First-principles data

HSE06 ΔSCF on r2SCAN+rVV10 geometries gives a Cl atom (bonded to B, and to Hf of the surface) of intact adsorbed BCl3 on surface-hydroxylated m-HfO2(001) (7.6 OH_br/nm²) (adsorbate coverage of 0.95 per nm²) (remark: its lab check passed, but had no case like this) a Cl 2p3/2 binding energy (referenced to the vacuum level of the adsorbate-free surface, calibrated to one measured line) of 204.40 eV. HSE06 ΔSCF on r2SCAN+rVV10 geometries gives a Cl atom (bonded to Si, and to Ga of the surface; Cl-Si 2.13 Å, Cl-surface Ga 2.53 Å; one of 2 alike) of intact adsorbed Si2Cl6 on bare GaN(10-10) surface (adsorbate coverage of 1.01 per nm²) (remark: its lab check passed, but had no case like this; partly dissociated, with a bond stretched by over 18%; at best metastable, as a reacted form is lower) a Cl 2p3/2 binding energy (referenced to the vacuum level of the adsorbate-free surface, calibrated to one measured line) of 205.34 eV. PBEsol ΔSCF on r2SCAN+rVV10 geometries gives a Cl atom (in ClSi; bonded to Si) of reacted SiHCl3 (split into ClSi (on Ta), H (on Ta) and 2 × Cl (on Ta)) on adsorbate-free Ta(110) (adsorbate coverage of 0.81 per nm²) (remark: its lab check passed, but had no case like this; other products may be lower) a Cl 2p3/2 binding energy (referenced to the Fermi level, calibrated to one measured line) of 198.81 eV. PBEsol ΔSCF on r2SCAN+rVV10 geometries predicts that a Cl atom (in Cl3Si; bonded to Si; one of 2 alike) of reacted SiCl4 (split into Cl3Si (on Pd) and Cl (on Pd)) on bare Pd(111) (coverage 0.95 per nm²) (remark: its lab check passed, but had no case like this; other products may be lower) has a Cl 2p3/2 binding energy (referenced to the Fermi level, calibrated to one measured line) of 198.28 eV. PBEsol ΔSCF on r2SCAN+rVV10 geometries gives a Cl atom (bonded to Si of the surface; one of 2 alike) of reacted PCl3 (split into P (on Co and Si), 2 × Cl (on Si) and Cl (on Co and Si)) on clean Si-Co-Si trilayer-terminated CoSi2(111) (adsorbate coverage of 0.91 per nm²) (remark: its lab check passed, but had no case like this; other products may be lower) a Cl 2p3/2 binding energy (referenced to the Fermi level, calibrated to one measured line) of 198.41 eV. r2SCAN ΔSCF on r2SCAN+rVV10 geometries gives a Cl atom (in ClH2NOV; bonded to V) of the adsorbed product of the step O-VOCl2* + NH3 → O-VOCl(NH2)* + HCl (earlier: VOCl3 binds at O-H and loses Cl as HCl) on silanol-terminated SiO2 (α-cristobalite, (101) face) with 4.9 single ≡Si–OH sites per nm² (adsorbate coverage of 0.61 per nm²) (remark: its lab check passed, but had no case like this; the product may have lower forms) a Cl 2p3/2 binding energy (referenced to the vacuum level of the adsorbate-free surface, calibrated to one measured line) of 204.94 eV. r2SCAN ΔSCF on r2SCAN+rVV10 geometries predicts that a Cl atom (bonded to Mo, and to Ti of the surface; one of 3 alike) of intact adsorbed MoOCl4 on clean C54 TiSi2(001) surface (adsorbate coverage of 0.64 per nm²) (remark: its lab check passed, but had no case like this; the thin slab distorts; the surface is metastable, as it has a lower form; partly dissociated, with a bond stretched by over 18%; at best metastable, as a reacted form is lower) has a Cl 2p3/2 binding energy (referenced to the Fermi level, calibrated to one measured line) of 198.47 eV. PBEsol ΔSCF on r2SCAN+rVV10 geometries gives a Cl atom (bonded to Si; one of 4 alike) of intact adsorbed SiCl4 on NH2- and NH-covered beta-phase Si3N4(10-10) (4.5 and 4.5 per nm², respectively) (adsorbate coverage of 0.76 per nm²) (remark: its lab check passed, but had no case like this) a Cl 2p3/2 binding energy (referenced to the vacuum level of the adsorbate-free surface, calibrated to one measured line) of 202.49 eV.